Simulation summary

* Al₂In₂PSb₃ in #160: r2SCAN atomic volume 29.8 A^3/atom
* TaCrN2 in P4/mmm, +3% biaxial strain in the (001) plane: HSE06 magnetization M 0.73 μ_B/atom
* AlGaInN₃ in #156, uniaxial ε_[0001] = +2.4%, ε_⊥ = 0: PBEsol ΔE vs. the undeformed cell 7.700 meV per atom, uniaxial normal stress (compression negative) 8.381 GPa
* CdRb₄AsP in #160: PET-OMat-S+D3(BJ) (machine-learned potential) lowest ω_opt(Γ) (< 0 if imaginary) 30.76 cm⁻¹
* AuCu3-type In₃Sc in #221: PBE cell length a 4.523 Å, mass density 6.990 g cm⁻³, average nearest-neighbor distance ⟨d_NN⟩ 3.198 Å [experimental value: a = 4.477 Å (Cu3Au type)]
* CoRu₂ in #194: PBEsol average DOS within approximately ±0.2 eV of the Fermi level 1.011 states/eV per atom, spin polarization near the Fermi level -1.16 %, maximum atom-resolved spin moment 1.034 Bohr magnetons, intraband plasma frequency ω_p (isotropic average) 6.911 eV, unscreened plasma energy in the basal plane 7.060 eV, unscreened plasma frequency along c 6.604 eV
* Ru₂MoTi in #123, under uniaxial strain of +3% in the [001] direction: LDA average DOS within approximately ±0.2 eV of the Fermi level 0.767 states/eV per atom, mean magnitude of the group velocity on the Fermi surface 4.494 10⁵ m/s
* GaMn₃N in #221: LDA magnetization M 0.51 μ_B/atom
* PdNiGeSi in Pmn21, -1% biaxial strain in the (100) plane: r2SCAN atomic volume 14.1 A^3/atom
* TiGeO₄ in #65: PBEsol (remark: without LO-TO splitting) highest-frequency Γ mode without LO–TO splitting 799 cm⁻¹
* Sn₂CuAu in #156: LAK average DOS within approximately ±0.4 eV of the Fermi level 0.334 states/eV per atom
* In₈Te₃Se₃S₂ in #156, under uniaxial strain of +1.2% in the [11̄00] direction: PBE+D3(BJ) ΔE vs. the undeformed cell 0.664 meV per atom, uniaxial normal stress (compression negative) 0.587 GPa